First-principles data

- AlMn2WB4 (space group Pmmm): HSE12s density of states within about 0.2 eV of the Fermi energy 0.248 states/eV per atom, near-EF spin polarization 7.44 %, maximum local spin moment 4.080 Bohr magnetons
- VF3 (space group Pm-3m), ↑↑↓↓ spin order: LDA density of states within about 0.4 eV of the Fermi energy 0.636 states/eV per atom, maximum local spin moment 1.429 Bohr magnetons, energy relative to the ferromagnetically initialized solution 7.373 meV per V atom
- CuAl2-type Sn2Fe: PBEsol+DMFT maximum dynamically screened moment of a d shell in the paramagnetic state 1.172 Bohr magnetons, maximum short-time (τ = 0) d-shell moment 2.002 Bohr magnetons, quasi-particle mass in units of the bare band mass 3.110
- ordered AlAs0.75Sb0.25 (space group R3m): PBEsol volume per atom 24 Å³ per atom
- Al6YEu2Ge6 (space group P-31m): r2SCAN magnetic moment per atom 0.9 μB/atom
- AlRhCa2O6 (space group C2/m): r2SCAN density ρ 4.740 g/cm^3, avg. NN distance rNN 1.978 angstrom, unit-cell edge length a 9.220 angstrom, cell length b 5.320 angstrom, lattice parameter c 5.384 angstrom, conventional unit-cell parameter β 125.7 °
- AgLa2P2O (space group C2/m): r2SCAN calculated direct gap Eg,dir 0.410 eV
- Ir5FeV4 (space group P4/mmm): PBEsol+DMFT maximum dynamically screened moment of a d shell in the paramagnetic state 1.728 Bohr magnetons, maximum short-time (τ = 0) d-shell moment 2.369 Bohr magnetons, quasi-particle mass in units of the bare band mass 1.906
- ordered Sc0.5In0.5N (space group Cm): r2SCAN (remark: doubtful) mh* (harmonic average over directions) 0.520 m_e
- In2Hf2O7 (space group C2/m), on the lattice of Ga2Hf2O7: HSE06 avg. NN distance rNN 1.988 angstrom, average In-site bond length (4 nearest neighbors) 2.039 angstrom
- InLuSr2Te4 (space group Imma), C2/m-ordered, unlike-pair fraction 62%: r2SCAN volume per atom 35 Å³ per atom
- MnNa3Cl5 (space group I4/mcm): PBEsol formation energy -1.5 eV per atom
- In4ZnP4Se (space group R3m), under biaxial strain of +2.4% in the (0001) plane: PBEsol volume per atom 26 Å³ per atom
- Al3Cu8CoTi4 (space group P4/mmm), under an applied pressure of 8 GPa: EAM (force field) volume per atom 13 Å³ per atom
- Zr2PbBaO6 (space group Pmm2): r2SCAN electron effective mass m* 0.71 m_e
- BiCu (space group Pmma): r2SCAN+D3(BJ) volume per atom 21 Å³ per atom